formula & symmetry & system & theory & formation enthalpy [eV] \\
\hline
Bi₃NbO₇ & C222₁, no. 20 & neutral bismuth-on-niobium antisite (Bi_Nb), 44-atom cell, from the pure elements & GGA-PBEsol & 6.88 \\